amorphous In-Ga-Zn oxide (In:Ga:Zn = 5:1:6), O atom (bonded to 3 In and 1 Zn at 1.92 to 2.26 Å), defect-free, quenched sample 5 by r2SCAN with semicore states (remark: such values missed their lab check; a learned potential made the glass) → oxygen-17 quadrupolar coupling C_Q 2.47 MHz
amorphous GaZnO_x (Ga/Zn = 5/1), O atom (bonded to 2 Ga and 2 Zn at 1.90 to 2.10 Å), quenched sample no. 8, free of defects by LAK on r2SCAN geometries (remark: such values missed their lab check; a learned potential made the glass) → oxygen-17 quadrupolar coupling C_Q 2.08 MHz
amorphous In-Zn oxide (In:Zn = 1:5), O atom (bonded to 1 In and 3 Zn at 1.85 to 2.13 Å), defect-free, quenched sample 3 by r2SCAN with semicore states (remark: such values missed their lab check; a learned potential made the glass; the sign means little, as η is near 1) → oxygen-17 quadrupolar coupling C_Q -1.84 MHz
amorphous GaZnO_x (Ga/Zn = 1/2), O atom (bonded to 1 Ga and 2 Zn at 1.83 to 2.00 Å), quenched sample no. 7, free of defects by r2SCAN with semicore states (remark: such values missed their lab check; a learned potential made the glass) → oxygen-17 quadrupolar coupling C_Q 3.28 MHz
amorphous InZnO_x (In/Zn = 5/1), O atom (bonded to 3 In and 1 Zn; 2.91 Å from the defect) at an O vacancy holding one H (charge -1; as H on metal; the missing O was bonded to 3 In; nearest metals In at 1.7 Å, In at 2.0 Å, In at 2.3 Å, In at 2.9 Å and Zn at 3.4 Å) by LAK on r2SCAN geometries (remark: such values missed their lab check; a learned potential made the glass; the structure isn't a minimum in HSE06; it may ionize in a larger cell; metals trap two of the electrons, and in HSE06 such forms are almost never as stable as charge +1) → oxygen-17 quadrupolar coupling C_Q 2.72 MHz
amorphous InGaO_x (In/Ga = 1/2), O atom (of a hydroxyl; neighbours Ga at 2.10 Å (which has 5 O), In at 2.18 Å (5 O), In at 2.32 Å (6 O); H at 0.976 Å; 0.98 Å from the defect) at interstitial H (charge -1; as a hydroxyl; nearest metals Ga at 2.5 Å, Ga at 2.6 Å, In at 2.6 Å, Ga at 2.8 Å and In at 2.8 Å) by HSE06 on r2SCAN geometries (remark: such values missed their lab check; a learned potential made the glass; metals trap two of the electrons, and in HSE06 such forms are almost never as stable as charge +1; includes a lasting rearrangement of the glass) → oxygen-17 quadrupolar coupling C_Q -5.73 MHz, EFG asymmetry parameter η 0.36
amorphous InZnO_x (In/Zn = 1/3), O atom (bonded to 1 In and 3 Zn; 3.08 Å from the defect) at an O vacancy with one H 2.5 Å away (charge -1; as H on metal; the missing O was bonded to 1 In and 3 Zn; the metals nearest to the vacant site are Zn at 1.5 Å, Zn at 1.7 Å, In at 2.1 Å, Zn at 2.1 Å and Zn at 3.1 Å) by LAK on r2SCAN geometries (remark: such values missed their lab check; a learned potential made the glass; it may ionize in a larger cell; metals trap two of the electrons, and in HSE06 such forms are almost never as stable as charge +1) → oxygen-17 quadrupolar coupling C_Q -1.87 MHz
amorphous GaZnO_x (Ga/Zn = 1/1), O atom (bonded to 2 Ga and 1 Zn at 1.83 to 2.05 Å) (the higher in coupling of 2 such), quenched sample no. 5, free of defects by r2SCAN with semicore states (remark: such values missed their lab check; a learned potential made the glass) → oxygen-17 quadrupolar coupling C_Q 6.45 MHz
amorphous In-Ga-Zn oxide (In:Ga:Zn = 3:1:1), O atom (bonded to 3 In and 1 Zn; 2.74 Å from the defect) at an O vacancy (charge 0; the missing O was bonded to 2 In, 1 Ga and 1 Zn; nearest metals Ga at 1.4 Å, In at 2.0 Å, In at 2.2 Å, Zn at 2.6 Å and Ga at 3.2 Å) by LAK on r2SCAN geometries (remark: such values missed their lab check; a learned potential made the glass; it may ionize in a larger cell) → oxygen-17 quadrupolar coupling C_Q 2.83 MHz
amorphous mixed oxide of indium, gallium and zinc in the atomic proportions 2:3:1, O atom (bonded to 1 In, 1 Ga and 1 Zn; 2.56 Å from the defect) at an O vacancy holding two H (charge 0; as two H on metals; the missing O was bonded to 2 In and 1 Ga; nearest metals Ga at 1.8 Å, In at 2.1 Å, In at 2.5 Å, Ga at 3.0 Å and Zn at 3.0 Å) by r²SCAN (remark: such values missed their lab check; a learned potential made the glass) → oxygen-17 quadrupolar coupling C_Q 5.52 MHz, EFG asymmetry parameter η 0.47
amorphous In-Ga-Zn oxide (In:Ga:Zn = 2:1:3), O atom (bonded to 3 In and 1 Zn; 3.28 Å from the defect) at an O vacancy (charge 0; the missing O was bonded to 2 In, 1 Ga and 1 Zn; nearest metals In at 2.3 Å, In at 2.4 Å, Zn at 2.5 Å, Ga at 3.0 Å and Zn at 3.2 Å) by LAK on r2SCAN geometries (remark: such values missed their lab check; a learned potential made the glass) → oxygen-17 quadrupolar coupling C_Q 2.57 MHz
amorphous In₂O₃, O atom (bonded to 4 In; 3.11 Å from the defect) at interstitial H (charge -1; as H on metal; nearest metals In at 1.9 Å, In at 2.0 Å, In at 2.8 Å, In at 3.0 Å and In at 3.3 Å) by HSE06 on r2SCAN geometries (remark: such values missed their lab check; a learned potential made the glass; usually not the lowest form at this charge) → oxygen-17 quadrupolar coupling C_Q -2.27 MHz
amorphous mixed oxide of indium, gallium and zinc in the atomic proportions 3:2:1, O atom (bonded to 1 In and 3 Ga; to 3 Ga without the defect; 2.89 Å from the defect) at an O vacancy holding one H (charge -1; as H on metal; the missing O was bonded to 2 In and 2 Ga; nearest metals Ga at 1.6 Å, In at 2.1 Å, Ga at 2.2 Å, In at 2.8 Å and Zn at 3.4 Å) by r²SCAN (remark: such values missed their lab check; a learned potential made the glass; it may ionize in a larger cell; metals trap two of the electrons, and in HSE06 such forms are almost never as stable as charge +1) → oxygen-17 quadrupolar coupling C_Q 4.45 MHz, EFG asymmetry parameter η 0.58
amorphous mixed oxide of indium, gallium and zinc in the atomic proportions 2:1:2, O atom (bonded to 2 In and 1 Zn; 1.98 Å from the defect) at interstitial H (charge +1; as a hydroxyl; nearest metals Zn at 2.4 Å, Zn at 2.5 Å, Zn at 2.5 Å, In at 2.6 Å and In at 3.0 Å) by LAK on r2SCAN geometries (remark: such values missed their lab check; a learned potential made the glass; includes a lasting rearrangement of the glass) → oxygen-17 quadrupolar coupling C_Q 4.62 MHz
amorphous mixed oxide of indium, gallium and zinc in the atomic proportions 1:2:1, O atom (bonded to 1 In, 2 Ga and 1 Zn at 1.88 to 2.34 Å), quenched sample no. 8, free of defects by r2SCAN with semicore states (remark: such values missed their lab check; a learned potential made the glass) → oxygen-17 quadrupolar coupling C_Q 3.50 MHz
amorphous InGaO_x (In/Ga = 2/1), O atom (bonded to 2 In and 1 Ga; 3.21 Å from the defect) at an O vacancy holding one H (charge -1; as H on metal; the missing O was bonded to 1 In and 2 Ga; nearest metals Ga at 1.7 Å, Ga at 1.9 Å, In at 1.9 Å, In at 3.2 Å and In at 3.3 Å) by LAK on r2SCAN geometries (remark: such values missed their lab check; a learned potential made the glass; it may ionize in a larger cell; metals trap two of the electrons, and in HSE06 such forms are almost never as stable as charge +1) → oxygen-17 quadrupolar coupling C_Q 4.45 MHz
amorphous InZnO_x (In/Zn = 2/1), O atom (bonded to 2 In and 2 Zn; 3.21 Å from the defect) at interstitial H (charge +1; as a hydroxyl; nearest metals In at 2.6 Å, In at 2.7 Å, In at 2.7 Å, Zn at 2.8 Å and In at 2.9 Å) by r²SCAN (remark: such values missed their lab check; a learned potential made the glass; includes a lasting rearrangement of the glass) → oxygen-17 quadrupolar coupling C_Q 4.24 MHz, EFG asymmetry parameter η 0.78
amorphous In-Ga-Zn oxide (In:Ga:Zn = 1:4:1), O atom (bonded to 1 In and 2 Ga at 1.83 to 2.09 Å), defect-free, quenched sample 5 by LAK on r2SCAN geometries (remark: such values missed their lab check; a learned potential made the glass) → oxygen-17 quadrupolar coupling C_Q 5.30 MHz
amorphous mixed oxide of indium, gallium and zinc in the atomic proportions 10:1:1, O atom (bonded to 4 In; 3.03 Å from the defect) at an O vacancy (charge +2; the missing O was bonded to 3 In; nearest metals In at 1.8 Å, In at 2.4 Å, In at 2.5 Å, In at 3.2 Å and In at 3.3 Å) by LAK on r2SCAN geometries (remark: such values missed their lab check; a learned potential made the glass) → oxygen-17 quadrupolar coupling C_Q 1.49 MHz
amorphous Ga₂O₃, O atom (bonded to 3 Ga; 2.67 Å from the defect) at an O vacancy with one H 3.0 Å away (charge -1; as H on metal; the missing O was bonded to 3 Ga; the metals nearest to the vacant site are Ga at 1.5 Å, Ga at 1.8 Å, Ga at 2.3 Å, Ga at 3.2 Å and Ga at 3.5 Å) by LAK on r2SCAN geometries (remark: such values missed their lab check; a learned potential made the glass; metals trap two of the electrons) → oxygen-17 quadrupolar coupling C_Q 6.24 MHz
amorphous mixed oxide of indium, gallium and zinc in the atomic proportions 5:1:3, O atom (bonded to 2 In and 2 Zn; 3.94 Å from the defect) at an O vacancy holding two H (charge +2; as one H on metal and a hydroxyl; the missing O was bonded to 2 In, 1 Ga and 1 Zn; nearest metals In at 2.2 Å, Zn at 2.2 Å, In at 2.3 Å, Ga at 2.3 Å and In at 3.4 Å) by LAK on r2SCAN geometries (remark: such values missed their lab check; a learned potential made the glass) → oxygen-17 quadrupolar coupling C_Q -2.07 MHz
amorphous InGaZnO4, O atom (bonded to 1 In, 1 Ga and 1 Zn; 3.04 Å from the defect) at interstitial H (charge -1; as H on metal; nearest metals Ga at 1.7 Å, Zn at 1.7 Å, Zn at 2.7 Å, Ga at 3.3 Å and Ga at 3.3 Å) by r²SCAN (remark: such values missed their lab check; a learned potential made the glass; usually not the lowest form at this charge; includes a lasting rearrangement of the glass) → oxygen-17 quadrupolar coupling C_Q 5.13 MHz, EFG asymmetry parameter η 0.57
amorphous InZnO_x (In/Zn = 1/1), O atom (bonded to 3 In and 1 Zn at 1.99 to 2.28 Å), quenched sample no. 5, free of defects by LAK on r2SCAN geometries (remark: such values missed their lab check; a learned potential made the glass) → oxygen-17 quadrupolar coupling C_Q -1.85 MHz
amorphous InGaO_x (In/Ga = 1/5), O atom (bonded to 3 Ga; 2.65 Å from the defect) at interstitial H (charge -1; as H on metal; nearest metals Ga at 1.6 Å, Ga at 2.1 Å, In at 2.9 Å, Ga at 3.0 Å and Ga at 3.0 Å) by HSE06 on r2SCAN geometries (remark: such values missed their lab check; a learned potential made the glass; usually not the lowest form at this charge) → oxygen-17 quadrupolar coupling C_Q 5.19 MHz